First-principles data

Within optPBE-vdW, ordered Zn2Si0.5Ge0.5Se4 in I-4, No. 82 (remark: doubtful: it includes the strain energy of another functional's geometry) is found to have an E_mix (ref. Zn2SiSe4 and Zn2GeSe4, both I-42d) of 1.123 meV per atom.